Computed values

At the HSE06 on r²SCAN geometries level, an O atom (bonded to 2 In and 1 Zn; 2.52 Å from the defect) at interstitial H (charge -1; as a hydroxyl; nearest metals Zn at 2.5 Å, In at 2.7 Å, Zn at 2.7 Å, Ga at 3.0 Å and Zn at 3.2 Å) in low-density amorphous InGaZnO4 (5.24 g/cm³) (remark: such values missed their lab check; a learned potential made the glass; metals trap two of the electrons, and in HSE06 such forms are almost never as stable as charge +1; includes a lasting rearrangement of the glass) shows a ¹⁷O quadrupole coupling constant (C_Q) of 5.16 MHz.

According to LAK + Landauer transport, Ag solute at the Σ9 (114)[1-10] STGB in bcc Mo (taking the place of molybdenum atoms, 2.37 solute atoms per square nanometre) (remark: the same calculation in r2SCAN missed its lab check on pure metals' clean boundaries; may not be converged) has a solute-induced increase in specific grain boundary resistance of 0.042 fΩ m², an area-specific resistance of 1.00 fΩ m², an average reflection probability R of 54.2 % and a conductance per area from the Landauer formula of 0.5420 ×10¹⁵ S/m².

According to r²SCAN on r²SCAN+rVV10 geometries, reacted CF2 (split into CF (on Ru) and F (on Al)) on bare RuAl(110) (coverage 1.00 per nm²) (remark: other products may be lower) has a work function (WF) of the surface with the adsorbed species of 5.05 eV.

At the B3LYP-D4/C-PCM with 12 explicit outer waters level, aqueous [Hg(OH)3]⁻ (T-shaped, singlet) shows a ⟨r(Hg–OOH)⟩ of 2.243 Å, a mean number of H-bonds donated by the solute to the outer waters of 3 and an avg. no. of H-bonds accepted from outer H₂O of 6.5.